Compound	Method	Result	observed
Fm-3m LaN(100) on F-43m CdS(100)	r2SCAN+rVV10 with HSE06 band edges	valence band offset (LaN relative to CdS) 1.31 eV; conduction band offset (LaN relative to CdS) -0.159 eV	-
InGaAs2(100) (P-4m2) [zincblende (110)]/Pb2O3(10-1) (P2_1/c) interface, coincidence cell 2	r2SCAN+rVV10 with HSE06 band edges	valence band offset (InGaAs2 relative to Pb2O3) 1.54 eV; conduction band offset (InGaAs2 relative to Pb2O3) 0.109 eV	-
MgIn2S4(100) (Fd-3m)/ZnSe(100) (F-43m) interface	r2SCAN+rVV10 with HSE06 band edges	valence band offset (MgIn2S4 relative to ZnSe) -0.517 eV; conduction band offset (MgIn2S4 relative to ZnSe) -0.131 eV	-
MgO(100) (Fm-3m)/ThS2(100) (Pnma) interface	r2SCAN+rVV10 with HSE06 band edges	valence band offset (MgO relative to ThS2) 0.406 eV; conduction band offset (MgO relative to ThS2) 5.45 eV	-
CdAs2(100) (I4_122)/AgLaOS(001) (P4/nmm) interface	r2SCAN+rVV10 with HSE06 band edges	valence band offset (CdAs2 relative to AgLaOS) -0.00201 eV; conduction band offset (CdAs2 relative to AgLaOS) -1.49 eV	-
LiCl(100) (Fm-3m)/CaWO4(001) (I4_1/a) interface	r2SCAN+rVV10 with HSE06 band edges	valence band offset (LiCl relative to CaWO4) 0.600 eV; conduction band offset (LiCl relative to CaWO4) 2.91 eV	-
MgGeAs2(001) (I-42d)/Sr2Nb2O7(010) (Cmc2_1) interface	r2SCAN+rVV10 with HSE06 band edges	valence band offset (MgGeAs2 relative to Sr2Nb2O7) 3.43 eV; conduction band offset (MgGeAs2 relative to Sr2Nb2O7) 0.886 eV	-
YCuS2(100) (Pnma)/Si(100) (Fd-3m) interface, coincidence cell 3	r2SCAN+rVV10 with HSE06 band edges	valence band offset (YCuS2 relative to Si) -1.10 eV; conduction band offset (YCuS2 relative to Si) 0.434 eV	-
AlAs(110) (F-43m)/MoSe2(0001) (P6_3/mmc) interface	r2SCAN+rVV10 with HSE06 band edges	valence band offset (AlAs relative to MoSe2) -0.410 eV; conduction band offset (AlAs relative to MoSe2) 0.168 eV	-
P63mc CdS(10-10) on P4/nmm AgLaOS(001)	r2SCAN+rVV10 with HSE06 band edges	valence band offset (CdS relative to AgLaOS) -0.812 eV; conduction band offset (CdS relative to AgLaOS) -1.01 eV	-
LaAsTe(100) (Pnma)/AlInN2(010) (Pmc2_1) [wurtzite (10-10)] interface	r2SCAN+rVV10 with HSE06 band edges	valence band offset (LaAsTe relative to AlInN2) 1.67 eV; conduction band offset (LaAsTe relative to AlInN2) -0.387 eV	-
F-43m GaP(111)B on R-3 BiI3(0001)	r2SCAN+rVV10 with HSE06 band edges	valence band offset (GaP relative to BiI3) 2.20 eV; conduction band offset (GaP relative to BiI3) 2.41 eV	-
I-42d CuInS2(110) on Fd-3m Si(100), fit 2	r2SCAN+rVV10 with HSE06 band edges	valence band offset (CuInS2 relative to Si) -0.333 eV; conduction band offset (CuInS2 relative to Si) -0.261 eV	the interface of Si with CuInS2: valence band offset 0.08 eV (in size, core-level XPS)
Ag2MoO4(110) (Fd-3m)/SnO2(100) (P4_2/mnm) interface	r2SCAN+rVV10 with HSE06 band edges	valence band offset (Ag2MoO4 relative to SnO2) 1.75 eV; conduction band offset (Ag2MoO4 relative to SnO2) 2.39 eV	-
CaTiO3(010) (Pnma)/K2HgO2(001) (I4/mmm) interface	r2SCAN+rVV10 with HSE06 band edges	valence band offset (CaTiO3 relative to K2HgO2) 0.503 eV; conduction band offset (CaTiO3 relative to K2HgO2) 1.14 eV	-
ZrGeO4(001) (I4_1/a)/LiTa3O8(010) (C2/c) interface	r2SCAN+rVV10 with HSE06 band edges	valence band offset (ZrGeO4 relative to LiTa3O8) -0.272 eV; conduction band offset (ZrGeO4 relative to LiTa3O8) 0.645 eV	-
CaSnO3(01-12) (R-3)/CdGeAs2(100) (I-42d) interface	r2SCAN+rVV10 with HSE06 band edges	valence band offset (CaSnO3 relative to CdGeAs2) -3.39 eV; conduction band offset (CaSnO3 relative to CdGeAs2) 0.961 eV	-
P21/c Ag2SiS3(10-1) on P-3m1 BaMg2As2(0001)	r2SCAN+rVV10 with HSE06 band edges	valence band offset (Ag2SiS3 relative to BaMg2As2) -1.93 eV; conduction band offset (Ag2SiS3 relative to BaMg2As2) -0.998 eV	-
PbTe(100) (Fm-3m)/CdTe(100) (F-43m) interface	r2SCAN+rVV10 with HSE06 band edges	valence band offset (PbTe relative to CdTe) 0.0806 eV; conduction band offset (PbTe relative to CdTe) -0.825 eV	the interface of PbTe with CdTe: valence band offset 0.135 eV (in size, (111) face, PbTe on CdTe(111)B, photoemission), conduction band offset 1.145 eV (in size, (111) face, PbTe on CdTe(111)B, photoemission)
Sr3P2O8(01-15) (R-3m)/CuInS2(103) (I-42d) interface	r2SCAN+rVV10 with HSE06 band edges	valence band offset (Sr3P2O8 relative to CuInS2) -3.33 eV; conduction band offset (Sr3P2O8 relative to CuInS2) 3.02 eV	-
R-3m CdCl2(0001) on Fd-3m Ge(111)	r2SCAN+rVV10 with HSE06 band edges	valence band offset (CdCl2 relative to Ge) -4.00 eV; conduction band offset (CdCl2 relative to Ge) 0.190 eV	-
AgCu2PS4(110) (Pmn2_1)/ScPdSb(100) (F-43m) interface	r2SCAN+rVV10 with HSE06 band edges	valence band offset (AgCu2PS4 relative to ScPdSb) -1.61 eV; conduction band offset (AgCu2PS4 relative to ScPdSb) 0.484 eV	-
P63/mmc MoSe2(0001) on R-3m Al4C3(0001)	r2SCAN+rVV10 with HSE06 band edges	valence band offset (MoSe2 relative to Al4C3) -0.602 eV; conduction band offset (MoSe2 relative to Al4C3) -1.34 eV	-
La2O3(01-11) (P-3m1)/TiO2(100) (P4_2/mnm) interface	r2SCAN+rVV10 with HSE06 band edges	valence band offset (La2O3 relative to TiO2) 0.750 eV; conduction band offset (La2O3 relative to TiO2) 2.65 eV	-